cubic ZnGa6SnAs8 in F-43m, No. 216; r2SCAN+rVV10; magnetization M 0.00 μ_B/atom
tetragonal Pd5SnP in P4/mmm, No. 123; r2SCAN meta-GGA; cell volume per atom 15.6 Å³ per atom
rhombohedral YSiTe3 in R-3, No. 148; r2SCAN+rVV10; rigidity modulus 15 GPa; elastic modulus (E) 38 GPa
Gd16Si8O37 in P1, neutral Si vacancy; r2SCAN meta-GGA; change in net spin moment caused by a single vacancy 0.00 μ_B